Calculations on VMoN2 (space group R-3m) with GGA-PBE (remark: doubtful) yield a density of 7.670 g cm⁻³, an average distance from each atom to its closest neighbor of 2.090 Å, a cell length a of 2.941 Å, a unit-cell edge length c of 15.17 Å and an average distance from the V site to its 6 nearest neighbors of 2.063 Å. With GGA-PBE, we obtain for Pt$_{2}$Pd$_{2}$GeSi$_{3}$ (space group Pm) a density of 10.10 g cm⁻³, an average distance from each atom to its closest neighbor of 2.451 Å, a cell length a of 5.692 Å, a unit cell dimension b of 3.582 Å, a unit-cell edge length c of 6.128 Å and an angle between the a and c axes of the conventional cell of 90.07 °. Calculations on Ta$_{4}$GeC$_{3}$ (space group P-43m) with GGA-PBE yield a density of 10.55 g cm⁻³, an average distance from each atom to its closest neighbor of 2.164 Å, a cell length a of 5.079 Å and an average distance from the Ta site to its 3 nearest neighbors of 2.108 Å. In experiments on HgS (phase not stated), the density is 8.1 g/cm³ (given as specific gravity). With GGA-PBE, we obtain for mercury sulfide (space group P6$_{3}$mc) a density of 7.149 g cm⁻³, an average distance from each atom to its closest neighbor of 2.597 Å, a cell length a of 4.244 Å, a unit-cell edge length c of 13.86 Å and an average distance from the Hg site to its 4 nearest neighbors of 2.599 Å. Calculations on Cd3ZnO4 (space group P-6m2) with r²SCAN yield a density of 6.630 g cm⁻³, an average distance from each atom to its closest neighbor of 2.184 Å, a cell length a of 3.814 Å, a unit-cell edge length c of 9.279 Å and an average distance from the Cd site to its 5 nearest neighbors of 2.272 Å. With GGA-PBEsol, we obtain for HfSnSi$_{2}$O$_{8}$ (space group I-4) a density of 6.871 g cm⁻³, an average distance from each atom to its closest neighbor of 1.737 Å, a cell length a of 4.699 Å, a unit-cell edge length c of 10.54 Å and an average distance from the Sn site to its 8 nearest neighbors of 2.197 Å. Calculations on GeTiO$_{4}$ (space group P6$_{3}$mc) with GGA-PBEsol yield a density of 2.256 g cm⁻³ and an average distance from each atom to its closest neighbor of 1.748 Å. Calculations on Cs$_{4}$As$_{3}$Cl$_{3}$ (space group Cm) with GGA-PBEsol yield a density of 3.553 g cm⁻³, an average distance from each atom to its closest neighbor of 3.024 Å, a cell length a of 10.25 Å, a unit cell dimension b of 8.827 Å, a unit-cell edge length c of 9.439 Å and an angle between the a and c axes of the conventional cell of 109.3 °.